Calculated properties

crystal; case; functional; remark; Ea (from the adsorbed state) [eV]; relative TS energy (separated reactants = 0) [eV]; effective barrier (largest energy rise from an earlier to a later state along the pathway, including desorption) [eV]
SiO2 (amorphous, F coverage 4.1 nm⁻²); "etch step (*O)2SiF2 + HF(g) + H2O(g) → (*O)SiF3 + *OH + H2O(g) (HF breaking the Si-O back bond, with H2O as the proton's relay; once the site has reacted with 1 HF), at the silicon atom that originally has 1.56 and 1.57 Å Si-F bonds and 1.60 and 1.60 Å Si-O bonds, losing the 1.60 Å bond, 1.45 nm² per cell"; HSE06-D3(BJ)//r²SCAN+rVV10 with a CCSD(T) cluster correction; "r2SCAN+rVV10 missed its lab check on barriers; a barrierless path may exist; a higher saddle may lie on the way; one patch of a glass that a learned potential made; one site of one small amorphous model; the saddle covers only a later part of the step; the surface is metastable, as it has a lower form"; 0.33; -0.49; 0.47